Within r²SCAN+rVV10, a single Ir adatom on Ag(111) with both in-plane lattice constants reduced by 1.5% (remark: functionals disagree on its spin) is found to have a nearest-neighbor Ag distance at the saddle point of the minimum-barrier hop of 2.59 Å, a perpendicular height at the transition state for the most favourable hop, referenced to the clean surface's highest atom of 1.93 Å, a Bader charge at the transition state for the most favourable hop of -0.25 e and an absolute value of the Hirshfeld-projected spin moment on the adatom, easiest-hop TS of 1.62 μB.